Formula  Symmetry  Theory  Result
LaCeO2Br2  P4mm  r2SCAN+rVV10  electron mass (in the ab plane) 3.2 m_e; electron mass (along c) 15 m_e
PbPtCl6  R-3m  r2SCAN+rVV10  electron mass (in the ab plane) 0.50 m_e; electron mass (along c) 0.40 m_e
C6H8O3  P2_1/c  r2SCAN+rVV10  electron mass (along b) 2.0 m_e; electron mass (at 5° from c) 7.3 m_e
C14H14O7Zn  P2_1  r2SCAN+rVV10  electron mass (along b) 3.2 m_e; electron mass (along a) 4.2 m_e
Na4NdPu3S8  R-3m  r2SCAN  electron mass (in the ab plane) 5.9 m_e
Li2LaNpO2Se2  P4mm  r2SCAN  electron mass (in the ab plane) 0.46 m_e; electron mass (along c) 0.93 m_e
PmSmHo2N4  P2/m  r2SCAN  electron mass (at 15° from [101]) 0.17 m_e; electron mass (across that direction) 0.16 m_e
C12H18Cl4N4Zn  P-1  r2SCAN+rVV10  electron mass (at 20° from [1−10]) 5.2 m_e; electron mass (at 22° from a) 8.2 m_e
C10H6Cl4GaNSe2  P-1  r2SCAN+rVV10  electron mass (at 11° from b) 2.1 m_e; electron mass (at 16° from a) 9.6 m_e
Nb2S2IBr  Imm2  r2SCAN+rVV10  electron mass (along a) 0.61 m_e; electron mass (along c) 3.4 m_e; electron mass (along b) 5.6 m_e
LiSc2TaO6  R3  r2SCAN  electron mass (in the ab plane) 4.6 m_e; electron mass (along c) 3.8 m_e
C10H9N3O2S  P-1  r2SCAN+rVV10  electron mass (at 7° from b) 2.1 m_e; electron mass (at 21° from the normal to the bc plane) 10 m_e